Relaxed structures from a DFT study of interstitial S at the 1/2⟨110⟩ edge dislocation in Ag (Fm-3m)

They can include metastable forms and reference structures, such as a clean host or a free molecule. Learned potentials proposed many of the starting structures, and made any amorphous part.

The defect in the dipole's cell (Ag744S), relaxed in PBEsol with the first 498 atoms held:
745
Lattice="44.7243 0 0 0.0742 28.0606 2.4825 0 0 9.93" pbc="T T T"
Ag 2.851 1.278 0.74
Ag 17.828 1.309 0.727
Ag 5.831 1.37 0.713
Ag 8.823 1.406 0.7
Ag 11.834 1.407 0.698
Ag 14.84 1.382 0.706
Ag 21.371 8.113 0.733
Ag 38.652 0.923 0.821
Ag 41.619 1.02 0.801
Ag 44.594 1.149 0.772
Ag 2.205 8.219 0.763
Ag 18.615 8.267 0.823
Ag 4.942 8.344 0.886
Ag 15.89 8.344 0.969
Ag 7.666 8.354 1.034
Ag 10.408 8.318 1.119
Ag 13.159 8.323 1.093
Ag 7.291 3.689 1.427
Ag 10.323 3.689 1.405
Ag 13.361 3.683 1.412
Ag 16.388 3.652 1.448
Ag 1.283 3.509 1.516
Ag 19.396 3.549 1.497
Ag 4.277 3.631 1.471
Ag 28.517 10.221 1.529
Ag 31.339 10.193 1.513
Ag 34.165 10.188 1.512
Ag 36.99 10.206 1.524
Ag 39.812 10.262 1.542
Ag 37.128 3.201 1.586
Ag 40.073 3.27 1.574
Ag 43.03 3.377 1.551
Ag 25.702 10.288 1.553
Ag 22.903 10.407 1.585
Ag 42.62 10.367 1.566
Ag 0.684 10.513 1.605
Ag 20.121 10.562 1.635
Ag 39.712 17.345 1.584
Ag 3.462 10.659 1.667
Ag 6.243 10.733 1.748
Ag 17.342 10.686 1.708
Ag 42.49 17.479 1.653
Ag 0.55 17.631 1.697
Ag 3.353 17.748 1.724
Ag 6.171 17.817 1.743
Ag 14.646 17.824 1.748
Ag 9.02 10.729 1.817
Ag 11.79 10.718 1.832
Ag 14.562 10.723 1.789
Ag 8.997 17.844 1.758
Ag 11.822 17.844 1.761
Ag 8.808 5.973 2.09
Ag 11.844 5.965 2.076
Ag 14.892 5.957 2.115
Ag 17.975 5.896 2.209
Ag 5.738 5.956 2.161
Ag 41.464 5.625 2.344
Ag 23.972 5.651 2.331
Ag 44.409 5.737 2.311
Ag 21.005 5.773 2.288
Ag 2.676 5.865 2.253
Ag 29.819 5.511 2.363
Ag 32.726 5.492 2.366
Ag 35.631 5.503 2.367
Ag 38.542 5.545 2.361
Ag 35.565 12.558 2.35
Ag 38.371 12.588 2.378
Ag 41.173 12.672 2.41
Ag 43.964 12.809 2.443
Ag 7.437 27.154 2.445
Ag 10.408 27.176 2.444
Ag 13.383 27.163 2.445
Ag 2.026 12.96 2.481
Ag 18.78 12.996 2.5
Ag 4.818 13.067 2.527
Ag 40.976 19.775 2.482
Ag 40.269 26.726 2.541
Ag 43.249 26.849 2.509
Ag 1.503 26.981 2.479
Ag 4.472 27.089 2.455
Ag 16.354 27.112 2.452
Ag 7.614 13.105 2.576
Ag 10.404 13.104 2.605
Ag 13.193 13.098 2.594
Ag 15.985 13.076 2.55
Ag 43.745 19.926 2.555
Ag 1.839 20.052 2.575
Ag 4.688 20.14 2.578
Ag 7.549 20.188 2.581
Ag 10.413 20.203 2.584
Ag 13.275 20.193 2.583
Ag 1.36 1.215 3.238
Ag 4.34 1.331 3.207
Ag 7.325 1.394 3.187
Ag 10.328 1.41 3.181
Ag 13.339 1.399 3.183
Ag 16.335 1.353 3.197
Ag 31.307 7.837 3.17
Ag 34.17 7.833 3.171
Ag 25.595 7.933 3.179
Ag 28.447 7.867 3.174
Ag 37.033 7.854 3.174
Ag 39.893 7.911 3.177
Ag 22.768 8.042 3.195
Ag 42.737 8.008 3.181
Ag 0.821 8.142 3.21
Ag 36.953 14.933 3.188
Ag 39.749 14.986 3.238
Ag 37.169 0.891 3.308
Ag 40.134 0.966 3.295
Ag 43.105 1.082 3.269
Ag 19.987 8.192 3.252
Ag 3.578 8.291 3.299
Ag 42.539 15.107 3.282
Ag 0.601 15.26 3.319
Ag 17.251 8.322 3.375
Ag 6.304 8.363 3.445
Ag 3.395 15.386 3.351
Ag 17.415 15.407 3.36
Ag 6.198 15.457 3.383
Ag 9.004 15.478 3.409
Ag 11.808 15.476 3.415
Ag 14.612 15.46 3.395
Ag 0.195 22.325 3.434
Ag 3.134 22.431 3.405
Ag 6.052 22.502 3.391
Ag 8.961 22.537 3.387
Ag 11.866 22.54 3.388
Ag 14.774 22.515 3.392
Ag 14.527 8.338 3.522
Ag 41.941 22.197 3.485
Ag 9.034 8.334 3.572
Ag 11.785 8.315 3.603
Ag 38.895 22.092 3.571
Ag 5.781 3.67 3.93
Ag 8.806 3.692 3.894
Ag 11.843 3.686 3.887
Ag 14.876 3.675 3.91
Ag 41.549 3.32 4.047
Ag 44.516 3.442 4.017
Ag 2.778 3.575 3.977
Ag 17.894 3.609 3.955
Ag 27.108 10.249 4.022
Ag 29.928 10.204 4.002
Ag 32.752 10.188 3.993
Ag 35.578 10.193 3.999
Ag 38.402 10.228 4.015
Ag 24.3 10.341 4.05
Ag 41.218 10.309 4.035
Ag 38.321 17.31 4.025
Ag 35.658 3.181 4.069
Ag 38.599 3.23 4.064
Ag 44.016 10.436 4.065
Ag 21.511 10.482 4.09
Ag 2.073 10.59 4.115
Ag 41.101 17.405 4.104
Ag 18.733 10.634 4.151
Ag 4.852 10.708 4.189
Ag 15.952 10.715 4.233
Ag 43.88 17.557 4.16
Ag 1.949 17.695 4.195
Ag 4.76 17.789 4.216
Ag 7.584 17.835 4.234
Ag 10.41 17.846 4.244
Ag 13.234 17.837 4.239
Ag 16.056 17.802 4.22
Ag 43.327 24.556 4.23
Ag 1.575 24.684 4.197
Ag 4.529 24.784 4.176
Ag 7.472 24.844 4.168
Ag 10.412 24.866 4.168
Ag 13.353 24.854 4.169
Ag 7.633 10.738 4.27
Ag 10.406 10.721 4.314
Ag 13.175 10.72 4.3
Ag 40.337 24.427 4.273
Ag 16.433 5.937 4.64
Ag 7.278 5.972 4.6
Ag 10.327 5.968 4.559
Ag 13.363 5.963 4.571
Ag 19.499 5.839 4.736
Ag 4.199 5.92 4.693
Ag 31.273 5.498 4.847
Ag 34.178 5.494 4.849
Ag 37.086 5.52 4.848
Ag 40.001 5.581 4.837
Ag 22.495 5.708 4.795
Ag 42.932 5.678 4.812
Ag 1.173 5.801 4.769
Ag 34.163 12.555 4.823
Ag 36.968 12.568 4.845
Ag 39.773 12.623 4.877
Ag 42.57 12.736 4.909
Ag 0.633 12.886 4.944
Ag 39.609 19.711 4.902
Ag 2.988 27.04 4.948
Ag 5.954 27.127 4.931
Ag 14.869 27.143 4.93
Ag 8.922 27.17 4.926
Ag 11.896 27.174 4.927
Ag 20.174 12.93 4.96
Ag 3.421 13.022 4.986
Ag 17.383 13.045 5.007
Ag 6.216 13.094 5.035
Ag 42.354 19.851 5.01
Ag 38.779 26.68 5.037
Ag 41.759 26.784 5.008
Ag 44.739 26.916 4.976
Ag 9.01 13.107 5.078
Ag 11.798 13.101 5.087
Ag 14.588 13.092 5.058
Ag 0.425 19.994 5.052
Ag 3.261 20.101 5.06
Ag 6.118 20.168 5.062
Ag 8.981 20.199 5.065
Ag 11.844 20.201 5.067
Ag 14.705 20.178 5.064
Ag 44.594 1.149 5.736
Ag 2.851 1.278 5.705
Ag 17.828 1.309 5.692
Ag 5.831 1.37 5.678
Ag 8.823 1.406 5.665
Ag 11.834 1.407 5.663
Ag 14.84 1.382 5.671
Ag 29.877 7.848 5.654
Ag 32.739 7.832 5.652
Ag 35.602 7.84 5.655
Ag 27.019 7.895 5.659
Ag 38.464 7.878 5.658
Ag 24.177 7.982 5.667
Ag 41.318 7.954 5.66
Ag 21.371 8.113 5.698
Ag 44.147 8.07 5.673
Ag 2.206 8.219 5.728
Ag 38.352 14.95 5.695
Ag 41.145 15.039 5.744
Ag 38.651 0.923 5.786
Ag 41.619 1.02 5.766
Ag 18.615 8.267 5.788
Ag 43.932 15.184 5.784
Ag 1.997 15.329 5.818
Ag 4.796 15.429 5.849
Ag 4.942 8.344 5.851
Ag 15.89 8.344 5.934
Ag 16.013 15.44 5.86
Ag 7.601 15.472 5.88
Ag 10.407 15.479 5.898
Ag 13.21 15.471 5.89
Ag 43.437 22.262 5.939
Ag 1.668 22.382 5.9
Ag 4.594 22.471 5.879
Ag 7.507 22.523 5.871
Ag 10.414 22.542 5.87
Ag 13.32 22.531 5.872
Ag 7.666 8.354 5.999
Ag 40.428 22.137 6.005
Ag 10.408 8.318 6.084
Ag 13.159 8.323 6.058
Ag 4.277 3.631 6.436
Ag 7.291 3.689 6.392
Ag 10.324 3.689 6.37
Ag 13.361 3.683 6.378
Ag 16.388 3.652 6.413
Ag 40.073 3.27 6.54
Ag 43.03 3.377 6.516
Ag 1.283 3.509 6.481
Ag 19.396 3.549 6.462
Ag 28.517 10.221 6.494
Ag 31.34 10.193 6.478
Ag 34.165 10.188 6.477
Ag 36.99 10.206 6.489
Ag 25.702 10.289 6.518
Ag 39.812 10.262 6.507
Ag 42.62 10.367 6.531
Ag 39.712 17.345 6.549
Ag 37.128 3.201 6.55
Ag 22.903 10.407 6.55
Ag 0.684 10.512 6.57
Ag 20.121 10.562 6.6
Ag 3.462 10.659 6.632
Ag 42.49 17.479 6.618
Ag 8.942 24.859 6.65
Ag 6.243 10.733 6.713
Ag 17.343 10.687 6.673
Ag 0.55 17.631 6.662
Ag 3.353 17.748 6.689
Ag 6.171 17.817 6.708
Ag 8.997 17.844 6.723
Ag 11.822 17.844 6.725
Ag 14.646 17.824 6.713
Ag 41.834 24.489 6.733
Ag 0.092 24.622 6.695
Ag 3.054 24.738 6.667
Ag 6.001 24.819 6.653
Ag 14.825 24.834 6.654
Ag 11.883 24.864 6.651
Ag 9.02 10.73 6.781
Ag 11.79 10.718 6.797
Ag 14.563 10.723 6.754
Ag 38.835 24.379 6.779
Ag 11.843 5.965 7.041
Ag 5.738 5.956 7.126
Ag 8.807 5.973 7.055
Ag 14.893 5.957 7.08
Ag 2.676 5.865 7.218
Ag 17.974 5.896 7.174
Ag 29.819 5.511 7.328
Ag 32.726 5.492 7.331
Ag 35.631 5.503 7.332
Ag 38.542 5.546 7.326
Ag 41.464 5.625 7.309
Ag 23.972 5.651 7.296
Ag 44.409 5.737 7.276
Ag 21.005 5.773 7.252
Ag 35.565 12.558 7.314
Ag 38.371 12.589 7.343
Ag 41.173 12.673 7.375
Ag 43.964 12.809 7.408
Ag 2.026 12.96 7.446
Ag 40.976 19.775 7.447
Ag 1.503 26.981 7.444
Ag 4.472 27.089 7.42
Ag 16.354 27.112 7.416
Ag 7.437 27.154 7.41
Ag 10.408 27.176 7.409
Ag 13.383 27.163 7.411
Ag 18.78 12.996 7.465
Ag 4.818 13.067 7.492
Ag 7.614 13.105 7.541
Ag 15.985 13.076 7.515
Ag 43.745 19.926 7.52
Ag 1.839 20.052 7.54
Ag 4.688 20.14 7.543
Ag 7.549 20.188 7.546
Ag 10.413 20.203 7.549
Ag 13.275 20.193 7.548
Ag 40.269 26.726 7.506
Ag 43.249 26.849 7.474
Ag 10.404 13.104 7.57
Ag 13.192 13.098 7.559
Ag 10.327 1.41 8.146
Ag 13.339 1.398 8.148
Ag 31.307 7.837 8.135
Ag 34.17 7.833 8.136
Ag 25.595 7.933 8.144
Ag 28.447 7.867 8.139
Ag 37.033 7.854 8.139
Ag 39.893 7.911 8.141
Ag 42.737 8.008 8.146
Ag 43.105 1.082 8.234
Ag 1.36 1.215 8.203
Ag 4.34 1.331 8.172
Ag 7.325 1.394 8.152
Ag 16.335 1.353 8.162
Ag 22.768 8.043 8.16
Ag 0.821 8.142 8.175
Ag 19.987 8.192 8.217
Ag 36.954 14.932 8.153
Ag 39.749 14.986 8.203
Ag 42.539 15.107 8.247
Ag 37.169 0.891 8.273
Ag 40.134 0.966 8.26
Ag 3.578 8.291 8.264
Ag 17.251 8.322 8.34
Ag 0.601 15.26 8.284
Ag 3.395 15.386 8.316
Ag 17.414 15.407 8.325
Ag 6.198 15.457 8.348
Ag 6.304 8.363 8.41
Ag 9.004 15.478 8.374
Ag 11.808 15.476 8.38
Ag 14.612 15.46 8.36
Ag 41.941 22.198 8.45
Ag 0.196 22.325 8.399
Ag 3.134 22.43 8.37
Ag 6.052 22.502 8.356
Ag 8.961 22.537 8.352
Ag 11.866 22.54 8.353
Ag 14.774 22.515 8.357
Ag 9.034 8.333 8.537
Ag 14.527 8.338 8.487
Ag 38.895 22.092 8.536
Ag 11.785 8.315 8.568
Ag 2.778 3.575 8.942
Ag 17.894 3.609 8.92
Ag 5.782 3.67 8.895
Ag 8.805 3.692 8.86
Ag 11.843 3.686 8.852
Ag 14.877 3.675 8.874
Ag 35.658 3.181 9.034
Ag 38.599 3.23 9.029
Ag 41.55 3.319 9.012
Ag 44.516 3.442 8.982
Ag 27.108 10.249 8.987
Ag 29.928 10.204 8.967
Ag 32.752 10.188 8.958
Ag 35.578 10.193 8.964
Ag 38.402 10.228 8.98
Ag 24.3 10.341 9.015
Ag 41.218 10.309 9
Ag 44.016 10.436 9.03
Ag 38.321 17.309 8.989
Ag 21.51 10.483 9.055
Ag 2.073 10.59 9.08
Ag 18.732 10.634 9.116
Ag 41.101 17.405 9.068
Ag 43.88 17.557 9.124
Ag 4.529 24.783 9.141
Ag 7.472 24.844 9.133
Ag 10.413 24.866 9.133
Ag 13.353 24.854 9.134
Ag 4.852 10.708 9.154
Ag 7.633 10.737 9.235
Ag 15.952 10.715 9.198
Ag 1.949 17.695 9.159
Ag 4.761 17.789 9.18
Ag 7.584 17.835 9.198
Ag 10.41 17.847 9.208
Ag 13.234 17.837 9.203
Ag 16.056 17.802 9.184
Ag 40.337 24.427 9.238
Ag 43.327 24.556 9.195
Ag 1.575 24.684 9.162
Ag 10.405 10.721 9.279
Ag 13.175 10.721 9.265
Ag 10.328 5.968 9.524
Ag 13.363 5.963 9.535
Ag 16.434 5.937 9.606
Ag 7.278 5.973 9.566
Ag 1.173 5.801 9.734
Ag 19.5 5.839 9.701
Ag 4.199 5.92 9.658
Ag 31.273 5.498 9.812
Ag 34.178 5.494 9.814
Ag 37.086 5.52 9.813
Ag 40.001 5.581 9.802
Ag 22.495 5.708 9.76
Ag 42.932 5.678 9.777
Ag 34.163 12.555 9.788
Ag 36.968 12.568 9.81
Ag 39.773 12.623 9.842
Ag 42.57 12.736 9.874
Ag 0.633 12.886 9.909
Ag 20.174 12.93 9.925
Ag 39.609 19.711 9.866
Ag 44.739 26.916 9.94
Ag 2.988 27.04 9.912
Ag 5.954 27.127 9.895
Ag 14.869 27.143 9.894
Ag 8.921 27.17 9.89
Ag 11.896 27.174 9.892
Ag 3.421 13.022 9.951
Ag 17.383 13.045 9.972
Ag 6.216 13.094 10
Ag 9.01 13.106 10.043
Ag 14.588 13.092 10.023
Ag 42.354 19.851 9.974
Ag 0.425 19.994 10.016
Ag 3.261 20.101 10.024
Ag 6.118 20.168 10.026
Ag 8.981 20.199 10.029
Ag 11.844 20.201 10.031
Ag 14.705 20.178 10.028
Ag 38.779 26.68 10.001
Ag 41.759 26.784 9.972
Ag 11.798 13.101 10.052
Ag 29.877 7.848 10.619
Ag 32.739 7.832 10.617
Ag 35.602 7.84 10.62
Ag 27.019 7.895 10.624
Ag 38.464 7.878 10.623
Ag 24.177 7.982 10.632
Ag 41.318 7.954 10.625
Ag 44.147 8.07 10.638
Ag 38.352 14.95 10.66
Ag 41.145 15.039 10.708
Ag 43.932 15.184 10.748
Ag 1.997 15.329 10.782
Ag 4.796 15.429 10.813
Ag 16.014 15.439 10.824
Ag 7.601 15.472 10.844
Ag 4.595 22.471 10.843
Ag 7.507 22.523 10.835
Ag 10.414 22.542 10.834
Ag 13.32 22.531 10.836
Ag 10.406 15.479 10.862
Ag 13.21 15.471 10.854
Ag 43.437 22.262 10.903
Ag 1.668 22.382 10.864
Ag 40.428 22.137 10.969
Ag 3.054 24.739 11.631
Ag 6.002 24.819 11.617
Ag 14.825 24.834 11.618
Ag 8.943 24.859 11.614
Ag 11.883 24.864 11.615
Ag 38.835 24.379 11.743
Ag 41.834 24.489 11.697
Ag 0.092 24.622 11.659
Ag 20.812 1.201 0.749
Ag 26.777 0.943 0.786
Ag 29.745 0.886 0.805
Ag 32.731 0.882 0.827
Ag 35.697 0.884 0.831
Ag 23.802 1.058 0.768
Ag 22.391 3.416 1.53
Ag 28.304 3.215 1.571
Ag 31.245 3.179 1.579
Ag 34.192 3.181 1.586
Ag 25.359 3.294 1.557
Ag 25.827 17.375 1.589
Ag 23.048 17.512 1.647
Ag 20.261 17.658 1.679
Ag 17.459 17.762 1.716
Ag 32.808 19.683 2.216
Ag 32.762 12.548 2.34
Ag 30.075 19.63 2.291
Ag 35.539 19.666 2.253
Ag 26.905 5.562 2.353
Ag 27.153 12.607 2.389
Ag 29.956 12.564 2.357
Ag 24.357 12.706 2.422
Ag 27.29 19.644 2.369
Ag 38.255 19.67 2.358
Ag 21.567 12.851 2.457
Ag 24.555 19.806 2.491
Ag 21.759 19.953 2.508
Ag 18.949 20.072 2.541
Ag 28.312 26.662 2.524
Ag 25.287 26.764 2.488
Ag 22.285 26.913 2.475
Ag 19.315 27.031 2.462
Ag 16.119 20.149 2.567
Ag 34.327 26.649 2.585
Ag 31.338 26.666 2.568
Ag 37.302 26.658 2.57
Ag 22.309 1.125 3.241
Ag 19.318 1.261 3.221
Ag 28.583 14.938 3.203
Ag 31.376 14.915 3.167
Ag 34.163 14.917 3.16
Ag 25.788 15.013 3.245
Ag 28.256 0.895 3.273
Ag 31.229 0.87 3.298
Ag 34.214 0.877 3.313
Ag 25.295 0.979 3.257
Ag 22.998 15.14 3.285
Ag 20.21 15.293 3.318
Ag 23.389 22.236 3.345
Ag 20.519 22.361 3.372
Ag 17.648 22.456 3.382
Ag 26.726 22.1 3.632
Ag 32.905 22.053 3.746
Ag 35.873 22.051 3.672
Ag 32.779 17.292 3.948
Ag 30.013 22.047 3.89
Ag 26.833 3.242 4.045
Ag 23.881 3.347 4.023
Ag 20.896 3.485 3.996
Ag 30.01 17.286 3.983
Ag 35.547 17.285 3.968
Ag 29.772 3.189 4.056
Ag 32.715 3.172 4.064
Ag 27.224 17.313 4.051
Ag 24.439 17.428 4.107
Ag 21.654 17.585 4.142
Ag 18.86 17.715 4.18
Ag 25.167 24.454 4.178
Ag 22.172 24.615 4.191
Ag 19.22 24.731 4.179
Ag 16.287 24.811 4.174
Ag 28.323 24.328 4.282
Ag 37.349 24.357 4.327
Ag 31.388 24.382 4.368
Ag 34.366 24.355 4.366
Ag 31.433 19.681 4.731
Ag 34.172 19.679 4.707
Ag 28.363 5.531 4.84
Ag 25.444 5.601 4.824
Ag 31.36 12.55 4.83
Ag 28.666 19.686 4.77
Ag 36.895 19.659 4.783
Ag 25.754 12.647 4.886
Ag 28.556 12.577 4.855
Ag 22.96 12.769 4.921
Ag 25.932 19.723 4.916
Ag 17.832 27.077 4.94
Ag 23.143 19.867 4.964
Ag 20.353 20.015 5.009
Ag 17.536 20.116 5.036
Ag 29.809 26.641 5.016
Ag 26.798 26.679 4.959
Ag 23.79 26.824 4.961
Ag 20.8 26.97 4.951
Ag 35.815 26.644 5.064
Ag 32.833 26.652 5.064
Ag 32.769 14.92 5.642
Ag 23.806 1.052 5.726
Ag 20.815 1.194 5.712
Ag 29.983 14.92 5.664
Ag 35.558 14.919 5.654
Ag 27.186 14.954 5.709
Ag 24.391 15.056 5.749
Ag 24.791 22.145 5.678
Ag 26.774 0.935 5.755
Ag 29.741 0.882 5.766
Ag 32.719 0.866 5.787
Ag 35.694 0.881 5.796
Ag 21.603 15.215 5.783
Ag 18.812 15.355 5.821
Ag 21.952 22.294 5.839
Ag 19.086 22.412 5.86
Ag 16.207 22.489 5.869
Ag 37.381 22.06 6.106
Ag 28.348 22.065 6.175
Ag 34.368 22.051 6.194
Ag 31.403 22.057 6.284
Ag 31.395 17.299 6.444
Ag 34.162 17.289 6.436
Ag 28.304 3.213 6.535
Ag 31.245 3.179 6.542
Ag 34.187 3.175 6.548
Ag 25.358 3.294 6.519
Ag 22.391 3.415 6.492
Ag 28.627 17.285 6.481
Ag 36.935 17.287 6.475
Ag 25.829 17.341 6.553
Ag 23.042 17.496 6.604
Ag 20.258 17.655 6.644
Ag 26.716 24.391 6.641
Ag 17.457 17.761 6.682
Ag 23.679 24.525 6.664
Ag 20.696 24.674 6.664
Ag 17.755 24.773 6.658
Ag 35.856 24.347 6.832
Ag 29.836 24.351 6.783
Ag 32.866 24.363 6.854
Ag 30.035 19.706 7.215
Ag 32.796 19.687 7.188
Ag 35.534 19.668 7.217
Ag 26.905 5.563 7.316
Ag 29.957 12.564 7.324
Ag 32.762 12.551 7.307
Ag 27.322 19.612 7.321
Ag 38.253 19.67 7.325
Ag 27.154 12.605 7.356
Ag 24.357 12.703 7.389
Ag 21.568 12.85 7.423
Ag 24.527 19.765 7.4
Ag 25.303 26.74 7.443
Ag 22.298 26.895 7.434
Ag 19.317 27.027 7.426
Ag 21.753 19.945 7.478
Ag 16.118 20.149 7.532
Ag 18.945 20.07 7.504
Ag 31.31 26.637 7.524
Ag 34.323 26.642 7.548
Ag 28.291 26.662 7.459
Ag 37.301 26.657 7.537
Ag 26.155 21.994 7.915
Ag 31.374 14.925 8.132
Ag 34.162 14.922 8.126
Ag 28.255 0.902 8.244
Ag 25.291 0.994 8.224
Ag 22.31 1.126 8.201
Ag 19.32 1.26 8.184
Ag 28.582 14.945 8.169
Ag 25.789 15.008 8.216
Ag 31.239 0.88 8.262
Ag 34.21 0.873 8.275
Ag 23 15.14 8.25
Ag 20.211 15.292 8.284
Ag 23.38 22.216 8.3
Ag 20.521 22.358 8.332
Ag 17.648 22.456 8.347
Ag 35.871 22.052 8.633
Ag 29.886 22.061 8.718
Ag 32.888 22.058 8.698
Ag 30.006 17.304 8.937
Ag 32.774 17.304 8.917
Ag 35.545 17.286 8.932
Ag 29.774 3.192 9.022
Ag 32.719 3.176 9.029
Ag 26.833 3.25 9.01
Ag 23.877 3.353 8.991
Ag 20.896 3.484 8.96
Ag 27.221 17.325 9.017
Ag 24.438 17.436 9.066
Ag 21.656 17.586 9.111
Ag 18.862 17.714 9.145
Ag 25.135 24.466 9.137
Ag 22.178 24.608 9.147
Ag 19.227 24.729 9.144
Ag 16.288 24.811 9.138
Ag 28.364 24.454 9.172
Ag 31.347 24.358 9.32
Ag 34.356 24.352 9.328
Ag 37.347 24.356 9.291
Ag 31.404 19.713 9.671
Ag 34.16 19.684 9.672
Ag 36.89 19.659 9.746
Ag 28.363 5.533 9.806
Ag 25.444 5.602 9.791
Ag 28.555 12.58 9.82
Ag 31.359 12.554 9.794
Ag 28.669 19.664 9.768
Ag 25.754 12.648 9.854
Ag 22.961 12.775 9.887
Ag 25.918 19.748 9.855
Ag 23.151 19.874 9.942
Ag 23.796 26.829 9.921
Ag 20.804 26.968 9.912
Ag 17.833 27.077 9.904
Ag 20.352 20.014 9.973
Ag 17.536 20.116 10.001
Ag 32.824 26.641 10.02
Ag 35.811 26.642 10.027
Ag 26.786 26.683 9.952
Ag 29.822 26.665 9.997
S 26.975 22.596 10.07
Ag 29.979 14.927 10.626
Ag 32.771 14.917 10.605
Ag 35.56 14.918 10.618
Ag 27.184 14.964 10.674
Ag 24.393 15.073 10.715
Ag 21.605 15.22 10.749
Ag 18.814 15.355 10.786
Ag 21.937 22.303 10.809
Ag 19.085 22.413 10.824
Ag 16.208 22.49 10.834
Ag 24.706 22.125 10.872
Ag 37.385 22.06 11.068
Ag 31.485 22.061 11.197
Ag 34.39 22.052 11.153
Ag 31.399 17.285 11.401
Ag 34.167 17.286 11.398
Ag 36.936 17.288 11.44
Ag 28.619 17.289 11.457
Ag 28.74 21.917 11.494
Ag 23.645 24.571 11.642
Ag 20.688 24.682 11.632
Ag 17.752 24.774 11.622
Ag 26.736 24.433 11.784
Ag 29.891 24.395 11.802
Ag 32.877 24.371 11.817
Ag 35.859 24.35 11.797
